Computed values

According to optB88-vdW//r2SCAN+rVV10, bis(ethylbenzene)molybdenum adsorbed on a full inhibitor layer of trimethoxy(propyl)silane (bound by Si(nPr)(OMe)3 → SiC5H13O2* + CH2O* + ½ H2; 2.0 per nm²) on clean tungsten (110) surface (1.48 nm² surface unit cell) (remark: not checked against measurements; the reference layer relaxed to a lower form) has an adsorption energy of the intact molecule, negative when bound of -1.08 eV.

According to ωB97M-V//PBE0-D3(BJ), the gas-phase reaction Zr(tBu)(OMe)3 → ZrH(OMe)3 + Me2C=CH2 (remark: not checked against measurements) has an enthalpy of reaction at 298 K of 89.3 kJ mol⁻¹, a reaction free energy at 298 K and 1 bar of 39 kJ mol⁻¹, a reaction free energy at 500 K and 1 bar of 3 kJ mol⁻¹ and a reaction free energy at 700 K and 1 bar of -34 kJ mol⁻¹.